First-principles data

hydrolysis of the Si–O bond in the SiO2 cluster model Si(OSiH3)(OH)2-OSiH3 by H2O in aqueous solution, 4 additional explicit water molecules, pure water, associative mechanism by LC-ωPBE-D3(BJ)/SMD//B3LYP-D4 (remark: this method missed its lab check) → Gibbs energy barrier at 25 °C (largest rise from the reactants or any minimum reached first) 79.9 kJ/mol, log10 of the Eyring rate per bond in s⁻¹ (25 °C, in pure water) -1.2
the aqueous cleavage of the Si-Si bond of SiH(OH)-Si on an edge of a ten-atom cage cut from silicon and capped with H, as on a (100) face (a cluster model of silicon) by water (helped by NH3), 3 further explicit waters, etchant at 1 mol/L, an alternative to the lowest path found, associative path by r²SCAN-D4/SMD//B3LYP-D4 (remark: this method missed its lab check; the vibrations don't confirm a saddle) → Gibbs energy barrier at 25 °C (largest rise from the reactants or any minimum reached first) 52.8 kJ/mol
aqueous cleavage of the Si-O bond of Si(CH3)2-O in the ring Si(CH3)2O(SiH2O)3 (a cluster model of a low-k organosilicate) by water (helped by H3PO4), direct mechanism with no adduct intermediate, 3 additional explicit waters, etchant concentration 1 mol/L by PBE0-D3(BJ)/SMD//B3LYP-D4 (remark: this method missed its lab check) → Gibbs energy barrier at 25 °C (largest rise from the reactants or any minimum reached first) 104.3 kJ/mol, log10 of the Eyring rate per bond in s⁻¹ (25 °C, 1 mol/L of etchant) -5.5
Si-C oxidation in Si(OSiH3)(OH)2-CH3 (carbon-doped oxide low-k cluster model) by H2O2 with F⁻, aqueous, 3 more explicit waters, c(etchant) = 1 mol/L, etchant preassembled, oxidation in multiple steps by ωB97M-V/SMD//B3LYP-D4 (remark: this method missed its lab check) → Gibbs energy barrier at 25 °C (largest rise from the reactants or any minimum reached first) 159.4 kJ/mol, log10 of the Eyring rate per bond in s⁻¹ (25 °C, 1 mol/L of preassociated etchant) -15.1